ZnTi3N2 (P6_3/mmc), B at infinite dilution; PBEsol; heat of solution of B on N's site: -0.50 eV; heat of solution of B on N's site at saturation: 0.84 eV; change of volume by one atom of B on N's site: 3.3 Å³